DFT-HSE06 gives an O atom (bonded to 1 Si at 1.63 Å and 2 Hf at 2.08 to 2.22 Å; 4.7 Å from the defect's centre; 1.0 Å into the amorphous HfO2 from the interface) at an O vacancy (charge -2; 3.1 Å into the amorphous SiO2 from the interface) in a stack of amorphous HfO2 on an amorphous SiO2 substrate (remark: one small model of the interface) an intrinsic-atomic-orbital (IAO) charge of O (ground state) of -0.82 e.